Simulation summary

| crystal | space group | theory | result |
|---|---|---|---|
| Sr3In9Ga2 | Immm | r2SCAN | interband ε2 (3 eV) 13; interband ε2 (5 eV) 3.3 |
| Hf4In5Al2 | P2/m | r2SCAN | interband ε2 (0.5 eV) 38; interband ε2 (0.75 eV) 32; interband ε2 (1 eV) 38; interband ε2 (1.25 eV) 36; interband ε2 (1.5 eV) 29; interband ε2 (2 eV) 26 |
| PdIr2YB | No. 123 | r2SCAN | interband ε2 (0.5 eV) 21; interband ε2 (0.75 eV) 25; interband ε2 (1 eV) 31; interband ε2 (1.25 eV) 21; interband ε2 (1.5 eV) 19; interband ε2 (2 eV) 22 |
| C18H12AuS12 | No. 2 | r2SCAN+rVV10 | interband ε2 (0.5 eV) 2.3; interband ε2 (0.75 eV) 3.0; interband ε2 (1 eV) 4.4; interband ε2 (1.25 eV) 1.4; interband ε2 (1.5 eV) 0.84; interband ε2 (2 eV) 0.22 |
| Ti3SiN | Cmcm | r2SCAN | interband ε2 (0.5 eV) 56; interband ε2 (0.75 eV) 35; interband ε2 (1 eV) 31; interband ε2 (1.25 eV) 26; interband ε2 (1.5 eV) 24; interband ε2 (2 eV) 17 |
| Ag2Cu3Pd2 | No. 12 | r2SCAN | interband ε2 (0.5 eV) 65; interband ε2 (0.75 eV) 30; interband ε2 (1 eV) 20; interband ε2 (1.25 eV) 16; interband ε2 (1.5 eV) 16; interband ε2 (2 eV) 13 |
| In2PtNi3Y2 | No. 156 | r2SCAN | interband ε2 (0.5 eV) 85; interband ε2 (0.75 eV) 37; interband ε2 (1 eV) 25; interband ε2 (1.25 eV) 23; interband ε2 (1.5 eV) 20; interband ε2 (2 eV) 13 |
| Zn8AgSc3 | No. 160 | r2SCAN | interband ε2 (3 eV) 10; interband ε2 (5 eV) 12 |
| Ga4Ag2Mg3 | No. 12 | r2SCAN | interband ε2 (3 eV) 15; interband ε2 (5 eV) 2.9 |
| PdLi2Sb | No. 216 | r2SCAN | interband ε2 (0.5 eV) 28; interband ε2 (0.75 eV) 5.2; interband ε2 (1 eV) 2.0; interband ε2 (1.25 eV) 1.2; interband ε2 (1.5 eV) 0.94; interband ε2 (2 eV) 0.57 |
| CuRhY | No. 187 | r2SCAN | interband ε2 (3 eV) 15; interband ε2 (5 eV) 5.5 |
| Dy2Al | Pnma | r2SCAN | interband ε2 (0.5 eV) 52; interband ε2 (0.75 eV) 41; interband ε2 (1 eV) 35; interband ε2 (1.25 eV) 33; interband ε2 (1.5 eV) 24; interband ε2 (2 eV) 19 |
| IrMnCaSi2 | No. 119 | r2SCAN | interband ε2 (0.5 eV) 18; interband ε2 (0.75 eV) 32; interband ε2 (1 eV) 25; interband ε2 (1.25 eV) 19; interband ε2 (1.5 eV) 19; interband ε2 (2 eV) 19 |
| CuScY2 | No. 62 | r2SCAN | interband ε2 (3 eV) 9.5; interband ε2 (5 eV) 4.8 |
| Ni2LaGe | No. 51 | r2SCAN | interband ε2 (3 eV) 11; interband ε2 (5 eV) 7.4 |
| TaPdP2 | Pnma | r2SCAN | interband ε2 (3 eV) 15; interband ε2 (5 eV) 12 |